Computed values

Formula; Space group; measured; Functional; Static dielectric constant
TaON; C2/m; -; r2SCAN meta-GGA; 35.1
Sr2La2O5; R-3m; -; r2SCAN meta-GGA; 22.9
BiScO3; R3c; -; r2SCAN meta-GGA; 35.2
BaHfN2; P4/nmm; -; r2SCAN meta-GGA; 27.7
Ag4Hg3Sn2Se9; P1; -; r2SCAN meta-GGA; 18.0
Hg2SiO4; Pbcn; -; r2SCAN+D4; 7.3
pyrochlore La2Hf2O7; Fd-3m; La2Hf2O7 (pyrochlore, Fd-3m): static permittivity = 22 (298 K, approximate, 25 nm epitaxial film on Si(001), high frequency, C-V accumulation capacitance); HSE06 hybrid DFT; 27.4
MgHfN2; I41/amd; -; HSEsol; 38.0